First-principles data

(110) Rh5ScTi4 surface (P4/mmm), film 8.4 angstroms in thickness | LDA (remark: doubtful: it includes the strain energy of another functional's geometry) | surface energy 2.3 J/m²